Crystal	Symmetry	Method	Remark	Enthalpy of mixing ΔH_mix from the C2/m end members Pd₂Ni and Pd₂Pt [meV atom⁻¹]
triclinic PtNi₃Pd₈	P1	DFT-PBEsol	doubtful: the cell and its end members may not have kept one structure	15.58
triclinic PtNiPd₄	P1	DFT-HSE06	doubtful: it includes the strain energy of another functional's geometry	-42.87